Simulation summary

monoclinic gallium oxide, C interstitial (C_i), +4 charge state, 1 × 10²⁰ defects per cm³, excluding phonon scattering by free carriers by HSE06 (partly with r2SCAN force constants) + T-matrix and Boltzmann transport (remark: the same calculation in r2SCAN missed its lab check on dopants that give free carriers; the defect's scattering is probably a little low; rough, as a distortion around the defect is nearly unstable) → ⟨τph-def⁻¹⟩ at 1.5 THz 78 ns⁻¹, ⟨τph-def⁻¹⟩ at 2 THz 160 ns⁻¹, ⟨τph-def⁻¹⟩ at 3 THz 250 ns⁻¹, ⟨τph-def⁻¹⟩ at 4 THz 220 ns⁻¹, ⟨τph-def⁻¹⟩ at 6 THz 210 ns⁻¹